Calculations on Nb₅Mo (Cmmm) with r2SCAN meta-GGA yield an ε2 at 3 eV excluding the intraband (Drude) term of 19 and an ε2 at 5 eV excluding the intraband (Drude) term of 22.
Calculations on YPd₄CuAl₂ (R3̄m) with r2SCAN meta-GGA yield an ε2 at 0.5 eV excluding the intraband (Drude) term of 63, an ε2 at 0.75 eV excluding the intraband (Drude) term of 45, an ε2 at 1 eV excluding the intraband (Drude) term of 27, an ε2 at 1.25 eV excluding the intraband (Drude) term of 22, an ε2 at 1.5 eV excluding the intraband (Drude) term of 17 and an ε2 at 2 eV excluding the intraband (Drude) term of 9.3.
Calculations on TiNi₄Rh (P6/mmm) with r2SCAN meta-GGA yield an ε2 at 0.5 eV excluding the intraband (Drude) term of 53, an ε2 at 0.75 eV excluding the intraband (Drude) term of 50, an ε2 at 1 eV excluding the intraband (Drude) term of 55, an ε2 at 1.25 eV excluding the intraband (Drude) term of 52, an ε2 at 1.5 eV excluding the intraband (Drude) term of 46 and an ε2 at 2 eV excluding the intraband (Drude) term of 39.
Calculations on Ca₃Au₃Si (C2/m) with r2SCAN meta-GGA yield an ε2 at 3 eV excluding the intraband (Drude) term of 7.5 and an ε2 at 5 eV excluding the intraband (Drude) term of 5.2.
Calculations on Sr₂RhAg (P2₁/m) with r2SCAN meta-GGA yield an ε2 at 3 eV excluding the intraband (Drude) term of 9.7 and an ε2 at 5 eV excluding the intraband (Drude) term of 2.3.
With r2SCAN meta-GGA, we obtain for ThCu₃Al₂ (Cmmm) an ε2 at 3 eV excluding the intraband (Drude) term of 12 and an ε2 at 5 eV excluding the intraband (Drude) term of 11.
Calculations on BaPdCu₂ (R3m) with r2SCAN meta-GGA yield an ε2 at 0.5 eV excluding the intraband (Drude) term of 38, an ε2 at 0.75 eV excluding the intraband (Drude) term of 25, an ε2 at 1 eV excluding the intraband (Drude) term of 12, an ε2 at 1.25 eV excluding the intraband (Drude) term of 11, an ε2 at 1.5 eV excluding the intraband (Drude) term of 11 and an ε2 at 2 eV excluding the intraband (Drude) term of 8.7.
Calculations on La3As2Se (P-3m1) with r2SCAN+rVV10 yield an ε2 at 3 eV excluding the intraband (Drude) term of 6.0 and an ε2 at 5 eV excluding the intraband (Drude) term of 7.5.
With r2SCAN+rVV10, we obtain for BiPtTe (P2₁3) an ε2 at 3 eV excluding the intraband (Drude) term of 17 and an ε2 at 5 eV excluding the intraband (Drude) term of 7.9.
Calculations on LiEuCo₄P₄ (P4/mmm) with r2SCAN meta-GGA yield an ε2 at 3 eV excluding the intraband (Drude) term of 8.8 and an ε2 at 5 eV excluding the intraband (Drude) term of 8.2.
With r2SCAN meta-GGA, we obtain for Ta₂MnRh (P4/mmm) an ε2 at 3 eV excluding the intraband (Drude) term of 21 and an ε2 at 5 eV excluding the intraband (Drude) term of 11.
Calculations on CaAgBi (Pnma) with r2SCAN+rVV10 yield an ε2 at 3 eV excluding the intraband (Drude) term of 20 and an ε2 at 5 eV excluding the intraband (Drude) term of 6.1.
Calculations on Ti₄Al₃ (P6/mmm) with r2SCAN meta-GGA yield an ε2 at 3 eV excluding the intraband (Drude) term of 10 and an ε2 at 5 eV excluding the intraband (Drude) term of 9.9.
Calculations on La₂Ni₄PdSb₃ (P4̄m2) with r2SCAN meta-GGA yield an ε2 at 0.5 eV excluding the intraband (Drude) term of 56, an ε2 at 0.75 eV excluding the intraband (Drude) term of 26, an ε2 at 1 eV excluding the intraband (Drude) term of 24, an ε2 at 1.25 eV excluding the intraband (Drude) term of 25, an ε2 at 1.5 eV excluding the intraband (Drude) term of 22 and an ε2 at 2 eV excluding the intraband (Drude) term of 14.
Calculations on Ni₂Ru₂Ir (P2₁/m) with r2SCAN meta-GGA yield an ε2 at 3 eV excluding the intraband (Drude) term of 26 and an ε2 at 5 eV excluding the intraband (Drude) term of 6.9.
With r2SCAN meta-GGA, we obtain for CaRh6Si3As (P-6m2) an ε2 at 3 eV excluding the intraband (Drude) term of 14 and an ε2 at 5 eV excluding the intraband (Drude) term of 7.9.